Computed values

Q: What does rev-vdW-DF2 give for the conversion of surface-bound CH₃CH(CH₃)OH to surface-bound CH₃C(CH₃)OH and one H adatom on Rh(111) with acac preadsorbed at an areal density of 1.9 nm⁻² (1.57 nm² cell, acac: acetylacetonate) (remark: this method missed its lab check on clean surfaces' barriers; the barrier may be too high, as the path starts above the reactants' lowest state)?
A: The forward barrier Ea,fwd, referenced to the adsorbed reactant is 1.14 eV.

Q: What does rev-vdW-DF2 give for the reaction Ru(Me-amd)2(CO)2* → Ru(Me-amd)2(CO)* + CO* on Ru(0001) precovered with 5.0 O per nm² (1.59 nm² cell, Me-amd: N,N'-dimethylacetamidinate) (remark: this method missed its lab check on clean surfaces' barriers)?
A: The forward barrier Ea,fwd, referenced to the adsorbed reactant is 0.46 eV and the transition-state energy relative to the gas-phase reactant is -3.37 eV.